Q: What does LAK + defect scattering theory give for interstitial O next to a vacancy of Ta in Al3Ta [I4/mmm] (D022 structure) (remark: not checked against measurements; only the initial slope, as a whole at.% may add far less; spin-orbit coupling would change it)?
A: The direction-averaged residual resistivity per atomic percent in the dilute limit is 89.5 μΩ cm per at.%.

Q: What does PBEsol + defect scattering theory give for interstitial F (F_i) in AlCu [C2/m] (with one Cu atom displaced from its lattice site, β = 125°) (remark: not checked against measurements; less reliable, as a host atom has left its site)?
A: The direction-averaged residual resistivity per atomic percent in the dilute limit is 13.6 μΩ cm per at.%.